Simulation summary

Formula; Space group; Case; Method; Remark; Result
Sc4InAl2N7; Cm, No. 8; Vac_Sc[0] (site 2 of 4), 42-atom cell, from the pure elements; vdW-DF; doubtful: it includes the strain energy of another functional's geometry; formation energy 8.35 eV
Co2Pt; -; (001) film, about 11 Å thick, with Fe for the outermost Co; PBEsol; -; net magnetic moment 1.53 μB per atom
Ag2GeS3; Cmc21, No. 36; Br_S (next to 1 Ge), 1 in 24; r2SCAN; doubtful: a missing or small moment may come from starting with too little spin, or none; substitution energy 0.47 eV
Ti3Nb2Ru5; P2/m, No. 10; (110) slab, 8.4 Å film; HSE06; -; density of states within about 0.2 eV of the Fermi level 0.405 states/eV per atom
HfNb2Ga2; P4/mbm, No. 127; (100) slab, 17.5 Å film; r2SCAN; -; density of states within about 0.2 eV of the Fermi level 0.800 states/eV per atom
H4MnAs3NS6; R3, No. 146; O_N, 1 in 4; PBE0; -; "net spin moment of the cell 19 μB; largest spin moment on one atom 4.486 μB"
Mg2Pb3Se3Te2; Imm2, No. 44; -; PET-OMat-S (machine-learned potential); -; volume 28.7 Å³ per atom
Sc8Ta; I4/mmm; -; HSE12s; -; density of states within about 0.4 eV of the Fermi level 1.036 states/eV per atom